Simulation summary

crystal	case	theory	remark	trap energy above the o-Hf$_{0.5}$Zr$_{0.5}$O$_2$ valence band maximum, 0/-1 transition [eV]
O vacancy with added F near the interface of orthorhombic Hf0.5Zr0.5O2(100) on amorphous SiO2	located 0.7 Å inside the orthorhombic Hf$_{0.5}$Zr$_{0.5}$O$_2$ layer from interface 1	HISS	one site in one model; one charge is only metastable; the same calculation in HSE06 missed its lab check	6.46